Calculations on the etch step (*Ge)(*GeH)2GeH + HF(g) + NH3(g) → (*Ge)(*GeH)2GeF + H2(g) + NH3(g) (HF replacing H, with NH3 as the proton's relay) on Ge(110) surface with each topmost Ge atom bonded to one H atom (cell area 1.36 nm²) with r2SCAN+rVV10 yield a Ge-F distance at the transition state (a bond that the reaction forms) of 1.87 Å, a N-H distance at the transition state (a bond that the reaction forms) of 1.02 Å, a H-H distance at the transition state (a bond that the reaction forms) of 0.98 Å, a fluorine–hydrogen separation in the transition state for the bond that breaks of 1.95 Å, a nitrogen–hydrogen separation in the transition state for the bond that breaks of 1.33 Å and a germanium–hydrogen separation in the transition state for the bond that breaks of 1.84 Å.

With B2GP-PLYP-D3(BJ)//ωB97X-D3(BJ), we obtain for the gas-phase ion-pair formation e⁻ + MgCl(SMe) → MgCl⁺ + SMe⁻ + e⁻ (remark: not checked against measurements) a thermodynamic energy threshold E_thr at 0 K of 9.14 eV.

Calculations on interstitial H near the interface of Si3N4 on Si(001) (1.5 Å into the amorphous Si3N4 from interface 1, bonded to 1 N at charge +1, bonded to 1 Si at charge -1) with TASK (remark: one site in one model; shallow levels aren't counted) yield a ground-state charge state in the p-type limit (EF at the Si VBM) of 1 e and an equilibrium charge state at EF = EC in Si of -1 e.

Calculations on a Zn atom (bonded to 5 O; 2.49 Å from the defect) at interstitial H (charge -1; as a hydroxyl; nearest metals Zn at 2.4 Å, Zn at 2.5 Å, Ga at 2.5 Å, Ga at 2.5 Å and In at 2.8 Å) in InGaZnO₄ (amorphous) with DFT-r2SCAN (remark: not checked against measurements; a learned potential made the glass; metals trap two of the electrons, and in HSE06 such forms are almost never as stable as charge +1; without the cell's charged background, about 0.2 eV higher per unit of positive charge; with the core hole its sign may differ) yield an initial-state contribution to the Zn 1s binding energy shift from the average over Zn atoms in the defect-free film of -0.33 eV and an initial-state contribution to the Zn 1s binding energy shift, referenced to the same atom with no defect present of -0.41 eV.

Calculations on a single gas-phase pair of neutral Sn atoms (lowest state found, impact parameter b = 0, vs. Ecm) with scalar-relativistic ωB97M-V (remark: not checked against measurements) yield a minimum approach distance at an energy of 1 eV of 2.080 Å, a minimum approach distance at an energy of 3 eV of 1.968 Å, a minimum approach distance at an energy of 10 eV of 1.753 Å, a minimum approach distance at an energy of 30 eV of 1.511 Å, a minimum approach distance at an energy of 100 eV of 1.234 Å and a minimum approach distance at an energy of 300 eV of 0.992 Å.

Calculations on the gas-phase reaction TaMe4 → TaMe3 + Me with a collision-limit estimate on PBE0-D3(BJ) (remark: not checked against measurements; a ground state's spin is unsure) yield a common logarithm of an upper bound on the high-pressure-limit rate constant in s⁻¹ at 200 °C of -15.1, a common logarithm of an upper bound on the high-pressure-limit rate constant in s⁻¹ at 300 °C of -9.3 and a common logarithm of an upper bound on the high-pressure-limit rate constant in s⁻¹ at 400 °C of -5.2.

With HSE06-D3//r2SCAN+rVV10, we obtain for hydroxylated α-Al₂O₃(0001) (15.3 bridging OH per nm²) with adsorbed Al₂Cl₆ (associative (non-dissociative) adsorption at 0.73 nm⁻²) (remark: not checked against measurements; partly dissociated, with a bond stretched by over 18%) an energy of adsorption, negative when adsorption is favorable of -3.56 eV.

With ωB97M-V//PBE0-D3(BJ) in PySCF, we obtain for the gas-phase reaction SiH3CH3 → SiHCH3 + H2 (remark: this method missed its lab check on main-group barriers) a ΔH‡ at 298 K for one step of 253.6 kJ mol⁻¹.

Calculations on the reaction O-H* + SiH3(NSi2H6) → O-SiH2(NSi2H6)* + H2 (first ligand exchange) on α-cristobalite SiO2(101) with 4.9 single silanols per nm² (1.63 nm² cell) with transition-state theory on rev-vdW-DF2//r2SCAN+rVV10 (remark: r2SCAN+rVV10 missed its lab check on barriers) yield a log10 of the number of barrier crossings per second per free site from the gas at 1 Torr and 100 °C of -13.1, a log10 of the number of barrier crossings per second per free site from the gas at 1 Torr and 200 °C of -10.4, a log10 of the number of barrier crossings per second per free site from the gas at 1 Torr and 300 °C of -8.7, a log10 of the number of barrier crossings per second per free site from the gas at 1 Torr and 400 °C of -7.4, a log10 k for the surface reaction of the adsorbed reactant (k in s⁻¹, 100 °C) of -7.6 and a log10 k for the surface reaction of the adsorbed reactant (k in s⁻¹, 200 °C) of -3.6.

Calculations on a single Co adatom on one layer of pseudomorphic Nb on Mo(110) with transition-state theory on RPBE with r2SCAN+rVV10's prefactor (remark: not checked against measurements; functionals disagree on its spin; the added element's arrangement is assumed) yield a rate constant k_hop(25 °C) per path, easiest direction of 63000 s⁻¹, a rate constant k_hop(100 °C) per path, easiest direction of 2e+06 s⁻¹, a rate constant k_hop(250 °C) per path, easiest direction of 1e+08 s⁻¹ and a rate constant k_hop(400 °C) per path, easiest direction of 9.1e+08 s⁻¹.

With r2SCAN with HSE06 band edges, we obtain for interstitial Ni in wurtzite BeO [P63mc] (remark: a lower state may be missing) a zero-phonon line (ZPL) for hole capture at q = 0 of 5.00 eV, a structural relaxation energy after a defect of charge 0 captures a hole of 1.74 eV, an avg. phonon energy (h⁺ capture at q = 0) of 83 meV, a classical activation energy for non-radiative capture of a hole by the defect with charge 0 of 1.53 eV and an emission FWHM at room temperature for hole capture in charge state 0 of 0.93 eV.

Calculations on Mo(NH)(OH)Cl* → Mo(NH)Cl* + OH* on the Mo/N-terminated β-Mo₂N(001) surface with optB88-vdW//rev-vdW-DF2 (remark: this method puts whole depositions too far uphill) yield a ΔE_rxn (species adsorbed separately) of 0.21 eV.

With DFT-r2SCAN, we obtain for an O atom (bonded to 4 Zn; 3.64 Å from the defect) at interstitial H (charge -1; as H on metal; nearest metals Zn at 1.6 Å, Zn at 1.9 Å, Zn at 2.4 Å, Zn at 2.4 Å and Zn at 2.9 Å) in amorphous In-Zn oxide (In:Zn = 1:5) (remark: not checked against measurements; a learned potential made the glass; usually not the lowest form at this charge; without the cell's charged background, about 0.2 eV higher per unit of positive charge; with the core hole its sign may differ) an initial-state contribution to the O 1s binding energy shift from the average over O atoms in the defect-free film of -0.15 eV and an initial-state contribution to the O 1s binding energy shift, referenced to the same atom with no defect present of 0.00 eV.

Calculations on La,Ta-codoped polar orthorhombic ZrO₂ (Pca2₁) with 6.25% La and 6.25% Ta on the cation sites (fully relaxed Zr₂₈La₂Ta₂O₆₄ supercell, one special quasi-random structure) with r2SCAN+rVV10 yield a crystallographic density of 6.349 g/cc and an effective infrared-active mode frequency of 290 cm⁻¹.

With r2SCAN+rVV10//rev-vdW-DF2, we obtain for H₂ on Ni-terminated δ-Ni₂Si(100), axes b < a < c (remark: the same calculation in rev-vdW-DF2 missed its lab check on binding energies) a Gibbs adsorption energy within the harmonic approximation at 200 °C and 10 Pa of 0.25 eV, a Gibbs adsorption energy within the harmonic approximation at 300 °C and 10 Pa of 0.44 eV and a Gibbs adsorption energy within the harmonic approximation at 400 °C and 10 Pa of 0.64 eV.

Calculations on one Zr atom on free-standing monolayer 1H-MoS2 with two S vacancies, one in each face and as close as they can be (where it lands) with r2SCAN+rVV10 yield a QB(Zr) of 1.34 e, a site-projected moment of Zr (Hirshfeld scheme) of 0.00 μB, a M_tot of 0 μB and a r_min(Zr–Mo) of 2.68 Å.

With DFT-r2SCAN, we obtain for an O atom (bonded to 3 Ga; 2.81 Å from the defect) (the lower in coupling of 2 such) at interstitial H (charge -1; as H on metal; nearest metals Ga at 1.6 Å, Ga at 2.2 Å, Ga at 2.5 Å, Ga at 2.6 Å and Ga at 3.2 Å) in amorphous Ga2O3 (remark: such values missed their lab check; a learned potential made the glass; usually not the lowest form at this charge; includes a lasting rearrangement of the glass) a ¹⁷O quadrupolar coupling constant C_Q of 5.56 MHz and a quadrupolar asymmetry parameter ηQ of 0.46.

Calculations on near-interfacial O_i defect in an a-Al₂O₃/a-InGaZnO₄ stack (distance to interface 1 = 1.5 Å, in a-InGaZnO₄, CN(O) = 1 at q = +2, CN(Al) = 1 and CN(Ga) = 1 at q = -2, EF - E_VBM(a-InGaZnO₄) = 0, μ referenced to O₂ molecules) with DFT-r2SCAN (remark: one site in one model; includes a wider rearrangement of the stack; not converged with the cell's size; its depth differs with its charge; not checked against measurements) yield a defect formation energy in charge state -1 of 2.56 eV.

Calculations on manganese on a ruthenium site at an I2-type (0001) stacking fault in elemental ruthenium (Ru) [P6₃/mmc, hexagonal] with DFT-r2SCAN yield a QTAIM charge of Mn in the site adjacent to the fault plane of 0.72 e, a dNN(Mn), site closest to fault plane of 2.666 Å, a manganese Bader net charge away from the fault (bulk-like site) of 0.69 e, a nearest-neighbor distance of Mn far from the fault of 2.644 Å and a V_rel (far from the fault) of -0.3 Å³.

With r2SCAN on r2SCAN+rVV10 geometries, we obtain for a C atom (in C6H18N3Sn; bonded to 3 H and N; one of 6 alike) of reacted Sn(NMe2)4 (split into C6H18N3Sn (on Si) and C2H6N (on Si)) on (2×1)-reconstructed Si(100) surface with each dimer atom capped by one H (coverage 0.85 × 10¹⁴ cm⁻²) (remark: other products may be lower) a Bader atomic charge q(C) in the electronic ground state of 0.38 e, a q_Bader(C) with the core hole (hole charge included) of -0.78 e, a core-hole-induced increase in the adsorbate's Bader electron count (overestimates CT) of 0.29 and an initial-state ΔBE(C 1s) range across like atoms (max − min) of 0.24 eV.

Calculations on a pair of neutral N and Ca atoms in vacuum (lowest state found, impact parameter b = 0, vs. Ecm) with scalar-relativistic MP2 (remark: not checked against measurements; less sure, as one determinant describes the pair poorly) yield a minimum approach distance at an energy of 30 eV of 0.955 Å.

With r2SCAN+rVV10, we obtain for the reaction C3H9Si* + H2O → C3H10OSi + H* at a full inhibitor layer of (diethylamino)trimethylsilane (bound by SiMe3(NEt2) + H* → SiC3H9* + C4H11N; 2.5 per nm²) on non-crystalline HfO₂ with 6.7 surface OH groups per square nanometer (surface cell area 1.19 nm²) (remark: this method missed its lab check on layers' densities and losses; one patch of a glass that a learned potential made) an activation energy Ea referenced to the adsorbed state of 1.97 eV, a transition-state energy relative to the separated reactants of 1.16 eV, a ΔE, separated reactants → adsorbed products of -0.41 eV, an energy of the separated products relative to the separated reactants of 0.42 eV and a desorption energy E_des of the gas-phase product of 0.83 eV.

Calculations on gaseous RuF4 with ωB97M-V//PBE0-D3(BJ) yield an E(S=1) − E(S=2) of 44.4 kJ mol⁻¹ and an energy of the singlet relative to the quintet of 39.6 kJ/mol.

Calculations on a Hf atom (bonded to 7 O at 2.07 to 2.24 Å and 1 N at 2.73 Å; bonded to the added O; 2.6 Å into the amorphous HfO2 from the electrode's outer plane) at interstitial O (1.8 Å into the amorphous HfO2 from the electrode's outer plane) in a stack of amorphous HfO2 between TiN(001) electrodes with 5.2 more O per nm² with PBEsol ΔSCF on r2SCAN geometries (remark: atoms' shifts narrowly missed their lab check; one small model of the interface; the stack has a lower, rebuilt form; includes a wider rearrangement of the stack; atoms move off their sites; the shift's zero is unsure by a few tenths of an eV; the frozen core made Hf's shifts 21% too large in test molecules) yield a Hf 4f core-level shift relative to the mean binding energy 3 to 5.5 Å from the metal in defect-free amorphous HfO₂ of -0.26 eV, a frozen-orbital (initial-state) contribution to the Hf 4f BE shift relative to the mean line of defect-free amorphous HfO₂ at 3–5.5 Å from the metal of -0.13 eV and a Hf 4f core-level shift due to final-state effects, taking as reference the mean line 3 to 5.5 Å from the metal in the defect-free amorphous HfO₂ layer of -0.13 eV.

With ωB97X-D3(BJ), we obtain for gaseous HfF2⁻ (doublet, anion of: hafnium difluoride) a harmonic vibrational wavenumber (mode 1 of 3, in increasing order) of 15 cm⁻¹, a harmonic vibrational wavenumber (mode 2 of 3, in increasing order) of 524 cm⁻¹ and a harmonic vibrational wavenumber (mode 3 of 3, in increasing order) of 551 cm⁻¹.

With PBEsol + Boltzmann transport with electron-phonon scattering, we obtain for tetragonal NiZn (remark: the same calculation in r2SCAN missed its lab check on Hall coefficients for a constant mean free path; so anisotropic that a polycrystal's value can lie far from the mean) an ordinary RH (B ∥ a, B → 0, 295 K) of -0.319 ×10⁻¹⁰ m³/C, a low-field ordinary Hall coefficient RH at 295 K for B ∥ c of 1.14 ×10⁻¹⁰ m³/C, a 295 K ordinary Hall coeff. (low field, avg. over directions, − for electrons, + for holes) of 0.169 ×10⁻¹⁰ m³/C and a 295 K Hall mobility calculated from directional means (phonon scattering only) of 4.7 cm2/V·s.

Calculations on a Zn atom (bonded to 4 O at 1.88 to 2.02 Å) in amorphous In-Ga-Zn-O (In:Ga:Zn = 3:1:1) (sample 3, generated by quenching, no defect introduced) with DFT-r2SCAN (remark: such values missed their lab check; a learned potential made the glass) yield a C_Q(⁶⁷Zn) of 20.3 MHz and a quadrupolar asymmetry parameter ηQ of 0.83.

Calculations on the gas-phase dissociative ionization e⁻ + hfac → CF3CCHC(O)CF3⁺ (rearranged) + O + 2 e⁻ (parent molecule: the neutral radical of the hexafluoroacetylacetonato ligand) with ωB97M-V//ωB97X-D3(BJ) (remark: not checked against measurements) yield a thermodynamic energy threshold E_thr at 0 K of 13.78 eV.

Calculations on Ti(NH₂)I₂* on N/Ti-terminated TiN(100) with rev-vdW-DF2 yield an intramolecular N–H bond length of the adsorbed species of 1.02 Å.

With transition-state theory with Eckart tunneling on ωB97M-V//ωB97X-D3(BJ), we obtain for the silyl-transfer reaction Ga(CH₃)₃ + Si₂H₆ → Ga(SiH₃)(CH₃)₂ + SiH₃CH₃ in the gas phase (remark: not checked against measurements) a log10 of the high-pressure-limit rate constant (cm³ molecule⁻¹ s⁻¹) at 100 °C of -34.8, a log10 of the high-pressure-limit rate constant (cm³ molecule⁻¹ s⁻¹) at 200 °C of -30.5, a log10 of the high-pressure-limit rate constant (cm³ molecule⁻¹ s⁻¹) at 300 °C of -27.7 and a log10 of the high-pressure-limit rate constant (cm³ molecule⁻¹ s⁻¹) at 400 °C of -25.7.

With PBE0-D3(BJ)//ωB97X-D3(BJ), we obtain for the dissociation of GaClI₂ into GaClI and I in the gas phase (remark: not checked against measurements) a D_0 of 2.82 eV.

With r2SCAN+rVV10, we obtain for wurtzite-type AlN doped with zinc on 2.08% of the cation sites and oxygen on 2.08% of the anion sites (fully relaxed Al₄₇ZnN₄₇O supercell, one special quasi-random structure) (remark: this method missed its lab check) a basal-plane high-frequency permittivity ε∞,11, 3 ∥ c of 4.19 and an ion-clamped dielectric constant parallel to c of 4.38.